Calculated properties

crystal  space group  system  method  remark  result  experiment
NaInW2O8  P2/c  -  r2SCAN+U, scaled to measurement  -  Mn⁴⁺ ²E emission energy (r2SCAN+U) 1.82 eV  -
YThV2Si2  P4mm  -  r2SCAN  -  volume 20 Å^3/atom  -
TiNb4Sn2Si  I4/mcm  temperature: 1600  PET-MAD  -  linear thermal expansivity α averaged over 300–1600 K in MD with a foundation potential 9.7 10⁻⁶/K; α_max − α_min among the a, b and c axes (300 K to 1600 K, uMLIP-MD) 4.7 10⁻⁶/K  -
SrAl2S4 (strontium thioaluminate)  Cccm  -  r2SCAN  -  D_calc 2.70 g cm⁻³; energy relative to competing phases 9 meV per atom; cohesive energy 4.66 eV/atom  -
LiLu2Ru  Fm-3m  -  r2SCAN+rVV10  -  net magnetization 0.0 μB per atom  -
YPd2Cu2Ag  Imm2  -  r2SCAN  -  volume 16 Å^3/atom  -
gallium-doped zinc-blende SiC (N_Ga = 10^18.05 cm⁻³, T_growth = 1400 °C, anion share = 1)  -  -  Ours   (r2SCAN)  an upper limit  decimal logarithm of the compensation charge density in cm⁻³ 12  -
Y2Ge3Cl12  P-3  -  r2SCAN+D4  -  net magnetization 0.0 μB per atom  -
Zr2ReCu(110)  Fm-3m  -  r2SCAN+rVV10  -  vacuum work function 4.1 eV  -
SbO(PO4)  C2/c  (100) surface  r2SCAN+rVV10  -  surface energy γ 1.3 J/m^2  -
Ta2Si (ditantalum silicide)  I4/mcm  -  r2SCAN+rVV10  -  D_calc 13.57 g cm⁻³; energy relative to competing phases -5 meV per atom; cohesive energy 7.79 eV/atom; electronic DOS g(E_F) 0.47 per eV per atom  density 13.54 g/cm³ (X-ray)
orthorhombic LaInO3  Pnma  -  r2SCAN  -  hydrogenic acceptor level depth E_A − E_V 63.75 meV; E_b (hydrogenic donor) 14.93 meV; effective donor Bohr radius a_D 19.4 angstrom; static relative permittivity ε_r screening a point charge 24.5  -